Computed values

OH-terminated amorphous InGaZnO4 (6.9 OH nm⁻²), aniline adsorbed, lateral cell area: 1.16 nm²
functional: r2SCAN+rVV10
remark: one patch of a glass that a learned potential made; the slab has a lower form
nearest-neighbour distance from the molecule's N to surface Ga: 2.26 Å
nearest-neighbour distance from the molecule's H to surface O: 1.95 Å
Bader charge of the adsorbate: 0.09 e